## orthorhombic Cl2 I1 U1 in Cmcm, no. 63
r²SCAN+rVV10 results
U–Cl nearest-neighbor distance: 2.90 Å
U–I nearest-neighbor distance: 3.27 Å

## orthorhombic As1 Cr1 Se1 in Pca2₁, no. 29
DFT (r2SCAN) results
compression modulus: 90 GPa

## orthorhombic Ca1 Cu1 La1 Se3 in Pnma, no. 62
r²SCAN with spin–orbit coupling results
VB spin splitting: 0.00 meV
α (VB spin splitting): 0.00 eV Å
CB spin splitting: 0.00 meV
coefficient α of the linear-in-k spin splitting in the conduction band: 0.00 eV Å

## hexagonal Ca1 Ga6 La2 in P6/mmm, no. 191
DFT (r2SCAN) results
ρ × λ (worst axis): 26.8 ×10⁻¹⁶ Ω m²

## tetragonal Hf1 Rh1 Zr1 in P4/mmm, no. 123
DFT (r2SCAN) results
free-carrier plasma energy without interband screening: 4.09 eV
lowest principal unscreened plasma frequency: 3.56 eV
lowest bulk plasmon energy: 12.73 eV
solar absorptivity of the opaque material: 41 %
daylight transmission at 10 nm thickness: 17 %
spectral width of the indefinite-permittivity range: 0.00 eV

## BaMgMo2O8 in P-3m1
DFT (r2SCAN) results
n-type DOS effective mass: 15 m_e
Nc at room temperature: 1.4e+21 cm^-3
energy difference between the first and second conduction bands: 0.00 eV
mh*: 3.5 m_e
hole DOS mass mdh: 5.3 m_e
effective density of states at the valence band edge at room temperature: 3e+20 cm^-3

## triclinic C₂H₁₂N₂O₇P₂ in P1̄, no. 2
r²SCAN+rVV10 results
average atomic basin volume of carbon from Bader analysis: 7.9 Å^3
average atomic basin volume of hydrogen from Bader analysis: 3.4 Å^3
average atomic basin volume of phosphorus from Bader analysis: 2.9 Å^3
average atomic basin volume of oxygen from Bader analysis: 17.5 Å^3
average atomic basin volume of nitrogen from Bader analysis: 12.7 Å^3

## rhombohedral Ce2 Zn17 in R3̄m, no. 166
DFT (r2SCAN) results
ΔEf: -0.28 eV atom⁻¹

## monoclinic Cl4 F2 Rb2 W1 in C2/m, no. 12
r²SCAN+U+rVV10 results
Vzz at the Rb nucleus: 2.43 ×10²¹ V/m²
asymmetry parameter η of the Rb EFG tensor: 0.92
Rb quadrupolar coupling magnitude: 7.85 MHz
frequency of the uppermost Rb NQR line: 4.45 MHz
Vzz at the W nucleus: 33.8 ×10²¹ V/m²
asymmetry parameter η of the W EFG tensor: 0.24

## orthorhombic Rh1 Y3 Zn1 in Fmmm, no. 69
DFT (r2SCAN) results
color coordinate L*: 78
CIE 1976 a* coordinate: 2
b*: 9
CIE 1976 a,b chroma: 9

## Ag6TcF12 in R-3
DFT (r2SCAN) results
ħω_p: 0.65 eV
vF,rms: 0.77 ×10⁵ m/s
bulk resistivity × electron mean free path: 94.4 ×10⁻¹⁶ Ω m²
lowest free-carrier plasma energy: 0.58 eV
maximum plasma frequency: 0.68 eV
resistivity–mean free path product along the best axis: 89.8 ×10⁻¹⁶ Ω m²

## orthorhombic Mn1 Nb1 Si1 in Pnma, no. 62
DFT (r2SCAN) results
ħω_p: 2.31 eV
vF,rms: 3.16 ×10⁵ m/s
bulk resistivity × electron mean free path: 30.8 ×10⁻¹⁶ Ω m²
lowest free-carrier plasma energy: 2.23 eV
maximum plasma frequency: 2.42 eV
resistivity–mean free path product along the best axis: 27.6 ×10⁻¹⁶ Ω m²